DFT results

DFT-LDA predicts that a neutral S vacancy (V_{S}) (site 2 of 3) in a sheet of ordered Sn₀.₇₅Si₀.₂₅S₂ (24-atom cell, chemical potentials of the pure elements) (remark: doubtful: it includes the strain energy of another functional's geometry) has a formation energy of 1.66 eV. MACE-MPA-0 (machine-learned potential) predicts that a neutral Te vacancy (V_{Te}) (site 2 of 4) in a sheet of ordered BiSbSe₀.₅S₀.₅Te₂ (20-atom cell, chemical potentials of the pure elements) has a formation energy of 1.38 eV. PBE+D3(BJ) gives neutral interstitial Cu (Cuᵢ) in trigonal elemental selenium (space group #152) (27-atom cell, chemical potentials of the pure elements) (remark: doubtful: it includes the strain energy of another functional's geometry) a formation energy of 1.61 eV. MACE-MPA-0 (machine-learned potential) predicts that a neutral O vacancy (6-fold site) in Sr2RuNbO6 (space group I4/m) (30-atom cell, from the pure elements) has a formation energy of 4.56 eV. DFT (PBEsol) predicts that neutral antisite Hf on the Ti sublattice (Hf_{Ti}) in tetragonal ordered SrHf₀.₅Ti₀.₅O₃ (space group #87) (40-atom cell, chemical potentials of the pure elements) (remark: doubtful) has a formation energy of -0.61 eV. SevenNet-0 (machine-learned potential) predicts that neutral antisite Ti on the Mo sublattice (Ti_{Mo}) in hexagonal La₂TiMoN₄ (space group #187) (32-atom cell, chemical potentials of the pure elements) has a formation energy of -2.18 eV. r2SCAN meta-GGA gives neutral interstitial H (Hᵢ) in cubic metallic lithium (space group #229) (54-atom cell, chemical potentials of the pure elements) a formation energy of -0.55 eV. MACE-MPA-0 (machine-learned potential) predicts that neutral antisite Ga on the As sublattice (Ga_{As}) in trigonal gallium(III) arsenide (space group #156) (36-atom supercell, Ga-rich conditions) has a formation energy of 0.63 eV. SevenNet-0 (machine-learned potential) predicts that the neutral vanadium self-interstitial in hexagonal NbVMo₂S₈ (space group #187) (36-atom cell, chemical potentials of the pure elements) (remark: doubtful: it includes the strain energy of another functional's geometry) has a formation energy of -1.15 eV. PET-OMat-S (machine-learned potential) gives the neutral Mg self-interstitial (Mgᵢ) in monoclinic MgCd₂S₂Se (space group #8) (24-atom supercell, -2.4% in-plane biaxial strain, (112̄0)-oriented in the ordered crystal's frame, pure-element reservoirs) a formation energy of 1.47 eV. DFT (PBEsol) gives a neutral O vacancy (site 2 of 3) in Ta2O5 (space group Pbam) (28-atom cell, O-rich) (remark: doubtful: it includes the strain energy of another functional's geometry) a formation energy of 6.26 eV. r2SCAN meta-GGA gives a neutral N vacancy (V_{N}) (next to 3 Si) in rhombohedral Hf₃Si₃N₈ (space group #146) (28-atom cell, chemical potentials of the pure elements) (remark: doubtful: it includes the strain energy of another functional's geometry) a formation energy of 5.15 eV. r2SCAN meta-GGA gives a neutral Hf vacancy (V_{Hf}) in monoclinic ordered Hf₀.₂₅Zr₀.₇₅N (space group #12) (32-atom cell, chemical potentials of the pure elements) a formation energy of 2.25 eV. PET-MAD-S 1.6 (machine-learned potential) gives neutral interstitial F (Fᵢ) in hexagonal SrAgAs (space group #194) (24-atom cell, chemical potentials of the pure elements) a formation energy of -3.90 eV. r2SCAN meta-GGA gives a neutral Nb-on-Ta antisite (site 2 of 2) in HfTa2Nb3N6 (space group Pm) (24-atom cell, from the pure elements) (remark: doubtful: it includes the strain energy of another functional's geometry) a formation energy of -0.19 eV. r2SCAN meta-GGA predicts that neutral antisite Rh on the As sublattice (Rh_{As}) in antifluorite Rh₂As (24-atom supercell, As-rich conditions) (remark: doubtful) has a formation energy of 4.88 eV. SevenNet-0 (machine-learned potential) gives a neutral S vacancy (site 2 of 2) in LiGaS2 (space group Pna21) (32-atom cell, from the pure elements) a formation energy of 2.60 eV. DFT (PBEsol) predicts that a neutral Zr vacancy (V_{Zr}) (site 2 of 2) in orthorhombic ordered Hf₀.₂₅Zr₀.₇₅O₂ (space group #38) (24-atom cell, chemical potentials of the pure elements) has a formation energy of 16.49 eV. DFT (PBE) gives a neutral Pt vacancy (V_{Pt}) in trigonal PtSeTe (space group #156) (27-atom cell, chemical potentials of the pure elements) (remark: doubtful: it includes the strain energy of another functional's geometry) a formation energy of 1.68 eV. PW91 predicts that a neutral P vacancy (V_{P}) (next to 4 Ga) in orthorhombic Ga₂AlP₂Sb (space group #44) (biaxially strained by -2.25% in the (001) plane (tetragonal {001}), cell of 30 atoms, relative to the elemental phases) (remark: doubtful: it includes the strain energy of another functional's geometry) has a formation energy of 2.33 eV. DFT (PBEsol) gives neutral antisite Au on the In sublattice (Au_{In}) (site 1 of 3) in rhombohedral Au₂In₃Sn (space group #160) (24-atom cell, chemical potentials of the pure elements) a formation energy of 0.31 eV. optB88-vdW predicts that a neutral Cd-on-Na antisite in NaCdSb (space group Pnma) (24-atom cell, from the pure elements) (remark: doubtful: it includes the strain energy of another functional's geometry) has a formation energy of 1.44 eV. MACE-MPA-0 (machine-learned potential) gives a neutral Sb-on-Al antisite in InBAl2Sb4 (space group Pmm2) (32-atom cell, from the pure elements) a formation energy of 0.88 eV. DFT-LDA predicts that a neutral Te vacancy (V_{Te}) in rhombohedral PbSnSTe (space group #160) (28-atom cell, chemical potentials of the pure elements) has a formation energy of 2.00 eV.